With transition-state theory on rev-vdW-DF2//r2SCAN+rVV10 (no better than guessing on published processes), we obtain for the initial uptake of (tert-butyl)phosphine with no inhibitor on Si(100) (bare, buckled dimers, p(2×2)) vs. Al2O3 (amorphous, 7.2 OH nm⁻²) (gas-phase precursor at a pressure of 10 Pa) (remark: this method missed its lab check on sticking probabilities; first steps on ideal surfaces, not a film's selectivity; one patch of a glass that a learned potential made; the limits are for a further step that takes 1 s or no time; the slab has a lower form; this approach missed its lab check on selectivity; uptake on Al2O3 may be too low; uptake on bare Si may be too low) a lower limit of log10 of the uptake rate on bare Si over that on Al2O3 (400 °C) of 7.3, a lower limit of log10 of the uptake rate on bare Si over that on Al2O3 (500 °C) of 5.9, a lower limit of log10 of the uptake rate on bare Si over that on Al2O3 (600 °C) of 5.1, a upper limit of log10 of the uptake rate on bare Si over that on Al2O3 (400 °C) of 17.3, a upper limit of log10 of the uptake rate on bare Si over that on Al2O3 (500 °C) of 15.7 and a upper limit of log10 of the uptake rate on bare Si over that on Al2O3 (600 °C) of 14.5.
Calculations on substitutional silicon (Si_Ga) with additional hydrogen near the a-HfO2/a-InGa3Zn2O8 heterointerface (a-InGa3Zn2O8 side of interface 1, d = 3.0 Å) with HSE06 (remark: one site in one model; not checked against measurements) yield a binding energy (positive if bound) relative to a free H atom (Fermi level at the VBM of amorphous InGa3Zn2O8) of 5.76 eV, a binding energy (positive if bound) relative to a free H atom (Fermi level at mid-gap of amorphous InGa3Zn2O8) of 4.33 eV and a binding energy (positive if bound) relative to a free H atom (Fermi level at the CBM of amorphous InGa3Zn2O8) of 2.90 eV.
With PBEsol, we obtain for polar Pca2₁ HfO2 containing Yb on 18.8% of cation sites together with compensating O-site vacancies on 4.69% of O sites (zero external stress, one Hf26Yb6O61 SQS supercell, one domain, index 1 for the long axis and 3 for the polar axis, pointing along P relative to fluorite) (remark: not checked against measurements; the polar phase is strongly distorted; a more distorted form of the stress-free polar phase is lower) a piezoelectric constant e33 of 0.25 C/m², a piezoelectric constant e31 of 1.03 C/m², a piezoelectric constant e32 of -0.02 C/m², a piezoelectric constant e15 of 0.39 C/m² and a piezoelectric constant e24 of 0.86 C/m².
With HSE06 on r2SCAN geometries, we obtain for an In atom (bonded to 6 O; to 5 O without the defect; 2.74 Å from the defect) at interstitial H (charge -1; as a hydroxyl; nearest metals In at 2.7 Å, In at 2.7 Å, In at 2.9 Å, In at 3.1 Å and Zn at 3.1 Å) in amorphous In-Zn-O with In:Zn = 1:1 (remark: such values missed their lab check, which had only other elements; a learned potential made the glass; it may ionize in a larger cell; metals trap two of the electrons, and in HSE06 such forms are almost never as stable as charge +1; includes a lasting rearrangement of the glass) a quadrupole coupling C_Q of ¹¹⁵In of -326 MHz.